Calculated properties

Calculations on NiAs-type AlAs in P63/mmc with DFT-r2SCAN yield a lattice constant a of 3.760 Å and a lattice constant c of 5.902 Å.
With DFT-r2SCAN, we obtain for Cd2Hg4Se5S in #1 an energy of mixing from CdHg2Se3 and CdHg2S3 in the Cc structure of 3.308 meV/atom.
With DFT-PBEsol, we obtain for La2ZrRh4Sb3 in #115 a density of states within about 0.4 eV of the Fermi level of 0.725 states/eV per atom.
Calculations on InBiTe in #62 with DFT-PBEsol yield a shear modulus (Hill average) of 14.03 GPa, a Young's modulus (Hill average) of 35.38 GPa and a Poisson's ratio (Hill average) of 0.260.
Calculations on Sc2PdAg(110) surface in #225 (9.4 Å film) with DFT-PBEsol yield a calculated band gap of 0.00 eV.
Calculations on Zr2PtGe in #11 with DFT-PBEsol (remark: without LO-TO splitting) yield a top optical phonon of 224 cm⁻¹.
Calculations on YAgS2(001) surface in #113 (16.3 Å film) with SevenNet-0 (machine-learned potential) yield a surface energy of 0.50 J/m².
Calculations on the neutral Co vacancy in NbCoAl5 in #123 (28-atom cell, from the pure elements) with r2SCAN+rVV10 yield a defect formation energy of 1.92 eV.
With SevenNet-0 (machine-learned potential), we obtain for SrLa2 in #164 a shear modulus (Hill average) of 4.95 GPa, a Young's modulus (Hill average) of 13.78 GPa, an elastic constant C11 of 28.30 GPa, an elastic constant C12 of 17.44 GPa, an elastic constant C13 of 16.02 GPa and an elastic constant C33 of 36.45 GPa.
Calculations on Mg3PdAl3SnGe in #174 with WC yield an energy of formation of -0.35 eV per atom.
With optB88-vdW, we obtain for a sheet of NbWSSe3 in #31 (4 layers) a density of states within about 0.2 eV of the Fermi level of 0.459 states/eV per atom.
With DFT-r2SCAN, we obtain for In6SnP4As2Sb in #5 (middle pair) a lattice constant a of 6.112 Å, a lattice constant b of 42.48 Å, a lattice constant c of 6.113 Å and a shortest distance between the two Sn atoms of 6.049 Å.
With TM, we obtain for Ag2CdSiS3Te(010) surface in #8 (3.9 Å film) an electron affinity of 3.61 eV.
Calculations on a substitutional Ge impurity at the Ti site in TiRh3 in #221 (1 in 8) with MS-B86bl (remark: doubtful: it includes the strain energy of another functional's geometry) yield a substitution energy of 1.46 eV.
Calculations on Pd4Au(001) surface in #71 (13.9 Å film) with DFT-PBEsol yield a work function of 5.02 eV.
With DFT (LDA), we obtain for rock-salt SrPo(001) surface (13.5 Å film) an electron affinity of 3.27 eV.
Calculations on Nb2CuSi2(100) surface in #71 (5.5 Å film) with DFT-HSE06 yield a work function of 4.44 eV.
With HSE12s, we obtain for KAsSeO6(11-20) surface in #149 (9.7 Å film) an electron affinity of 4.17 eV.
With MACE-MPA-0 (machine-learned potential), we obtain for the (100) surface of Zr2Sn in Pnma (5.9 Å film) a surface energy of 1.36 J/m².
Calculations on HfMoNb in #129 with DFT (LDA) yield a density of states within about 0.4 eV of the Fermi level of 1.214 states/eV per atom.
With DFT (LDA), we obtain for a substitutional Cd impurity at the Ag site in Sc5Co2Ag in #69 (1 in 4) (remark: doubtful: it includes the strain energy of another functional's geometry) a substitution energy of 0.14 eV.
With optB88-vdW, we obtain for a sheet of PtTeSe4 in #2 (2 layers) (remark: doubtful) a hole mass (harmonic mean over directions) of 0.621 m_e.
Calculations on IrAl3(001) surface in #63 (16.9 Å film) with PET-OMAD-S (machine-learned potential) yield a surface energy of 1.91 J/m².
Calculations on a substitutional Ir impurity at the Si site in akimotoite (MgSiO3) in #148 (1 in 14) with r2SCAN-L yield a net spin moment of the cell of 0.999 μB and a largest spin moment on one atom of 0.616 μB.